## low-density amorphous InGaZnO₄ (5.24 g/cm³), O atom (bonded to 2 In, 1 Ga and 1 Zn; 3.77 Å from the defect) at interstitial H (charge -1; as H on metal; nearest metals Zn at 1.8 Å, In at 1.9 Å, Zn at 2.7 Å, Ga at 2.7 Å and In at 2.8 Å)
r2SCAN results
remark: not checked against measurements; a learned potential made the glass; usually not the lowest form at this charge; includes a lasting rearrangement of the glass; without the cell's charged background, about 0.2 eV higher per unit of positive charge; with the core hole its sign may differ
initial-state O 1s binding-energy shift (relative to its element's mean in the defect-free film): 0.26 eV
initial-state O 1s binding-energy shift (relative to the same atom without the defect): -0.24 eV